rock-salt YSe (Fm-3m), Te substituting for Se, 1 in 27 by AM05 → D(E) averaged from about 0.4 eV below to about 0.4 eV above E_F 0.478 states/eV per atom
monoclinic Hf4Zr4CN7 (No. 8) by v2-sregTM → D(E) averaged from about 0.4 eV below to about 0.4 eV above E_F 0.297 states/eV per atom
trigonal TaNb2N3 (No. 164) by DFT (r2SCAN) → D(E) averaged from about 0.4 eV below to about 0.4 eV above E_F 0.183 states/eV per atom
rhombohedral Sr2PdZnAl6 (No. 148), substitutional Si on the Al site, site fraction 1/24 by HSE12s → D(E) averaged from about 0.4 eV below to about 0.4 eV above E_F 0.257 states/eV per atom